## InGa3AlN5 (P1), ordered P1 structure with 80% unlike-atom pairs
PBE results
electron effective mass: 0.15 m_e

## PtSn (Pm-3m)
LDA results
elastic stiffness coefficient c44: 14.53 GPa
Poisson's ratio (Voigt–Reuss–Hill average): 0.459
longitudinal acoustic velocity (polycrystalline average): 3.518 km/s
S-wave velocity of the polycrystalline material: 0.974 km/s
Debye temperature from elastic constants: 126.1 K

## 1T-tin(IV) sulfide, -3.6% equibiaxial strain in (0001), other strain components zero
r²SCAN+D3(BJ) results
calculated electronic band gap: 1.74 eV
expt.: unstrained SnS2 (P-3m1): band gap 2.17 eV

## Cd4Ca4As3PCl4 (P-6m2)
PBE results
remark: doubtful: the gap is so narrow that the bands may be crossed or inverted
calculated lowest direct band-gap energy E_dir: 0.043 eV